Simulation summary

| compound | case | theory | remark | ¹⁷O C_Q [MHz] |
|---|---|---|---|---|
| a-Ga-Zn-O (cation ratio Ga:Zn = 5:1) | O atom (bonded to 3 Ga; 3.98 Å from the defect) at an O vacancy holding two H (charge +2; as one H on metal and a hydroxyl; the missing O was bonded to 2 Ga and 2 Zn; nearest metals Ga at 1.8 Å, Zn at 2.2 Å, Ga at 2.3 Å, Zn at 2.5 Å and Ga at 3.2 Å) | LAK on r²SCAN geometries | such values missed their lab check; a learned potential made the glass | 4.20 |